We ran r2SCAN+SOC on the Pd<sub>Ru</sub> defect in tetragonal RuYSi (P4/nmm) (1-in-8 replacement) and found that its substitutional energy is -0.22 eV.
We ran HSEsol on the (010) surface of monoclinic BaAs<sub>3</sub> (P2<sub>1</sub>/c) (7.8 Å thick film) (remark: doubtful: the gap is so narrow that the bands may be crossed or inverted) and found that its calculated lowest direct bandgap is 0.177 eV.
When the S<sub>O</sub> defect in tetragonal MoCs<sub>2</sub>OCl<sub>5</sub> (I4mm) (1-in-4 replacement) is calculated with RS-DDH, the calculated widest DOS gap near the Fermi level E<sub>F</sub> is 3.683 eV, the calculated E<sub>gap</sub> (HOMO-LUMO) is 3.683 eV, the total magnetic moment per cell is 4 Bohr magnetons and the largest single-site spin moment (m<sub>max</sub>) is 0.869 Bohr magnetons.
We ran DFT (PBEsol) on Ca substituting for Mg in MgY2Rh (P4/mmm) (1 in 8) and found that its average DOS within approximately ±0.4 eV of the Fermi level is 0.818 states/eV per atom.
We ran HSE06 hybrid DFT on the (100) surface of tetragonal WV<sub>2</sub>Si<sub>2</sub> (P4/mbm) (16.1 Å thick film) and found that its calculated band-gap energy is 0.00 eV.
We ran DFT (PBEsol) on a substitutional vanadium impurity at the strontium site in orthorhombic strontium orthostannate (Cmce) (25% V substitution) and found that its total magnetic moment per cell is 1 Bohr magnetons and its largest single-site spin moment (m<sub>max</sub>) is 0.696 Bohr magnetons.
We ran N12-SX on the Mg<sub>P</sub> defect in a sheet of AgP<sub>2</sub>VS<sub>6</sub> (1-in-4 replacement) (remark: not the ground state) and found that its calculated widest DOS gap near the Fermi level E<sub>F</sub> is 0.776 eV, its calculated E<sub>gap</sub> (HOMO-LUMO) is 0.776 eV, its total magnetic moment per cell is 3 Bohr magnetons and its largest single-site spin moment (m<sub>max</sub>) is 1.802 Bohr magnetons.
We ran AM05 on orthorhombic GaInPd<sub>4</sub>Nb<sub>2</sub> (Pmmm) and found that its average DOS within approximately ±0.4 eV of the Fermi level is 0.665 states/eV per atom.
We ran r2SCAN meta-GGA on monoclinic Hf<sub>5</sub>Se<sub>8</sub> (C2/m) and found that its avg. distance from Se to its 3 NNs is 2.681 Å.
We ran DFT (PBEsol) on monoclinic SnAuPt<sub>4</sub> (P2<sub>1</sub>/m) and found that its wavenumber of the lowest-lying optical phonon at the Brillouin zone centre (negative if imaginary) is 46.07 cm^-1.
We ran DFT (PBEsol) on a (110) film of Nb3Au2 (about 10 Å thick) and found that its workfunction is 4.73 eV.
When Zr4Ti4CuAg3 (Cm) is calculated with vdW-DF-C09, the calculated band-gap energy is 0.00 eV.
When tetragonal CuRh<sub>2</sub>W (I4/mmm) is calculated with HSE06 hybrid DFT, the calculated band-gap energy is 0.00 eV.
We ran SevenNet-0+D3(BJ) (machine-learned potential) on a two-dimensional crystal of monoclinic MnPbBr<sub>4</sub> (P2/m) (1L) and found that its cleavage energy is 0.19 J/m².
When the (100) surface of CuAl2-type iron digermanide (8.7 Å thick film) is calculated with DFT (PBEsol), the average DOS within approximately ±0.2 eV of the Fermi level is 0.690 states/eV per atom, the degree of spin polarisation around E<sub>F</sub> is -20.32 % and the largest single-site spin moment (m<sub>max</sub>) is 1.338 Bohr magnetons.
When monoclinic MoZnF<sub>6</sub> (C2/m) is calculated with r2SCAN+rVV10, the average interlayer distance d is 4.055 Å.